Calculated properties

- Co3Si (I4/mcm), Ga substituting for Si, 1 in 8: PBEsol substitution energy 1.37 eV
- HfTa2MoC4 (C2/m): rMS-RPBEl (remark: doubtful: it includes the strain energy of another functional's geometry) formation energy -0.52 eV per atom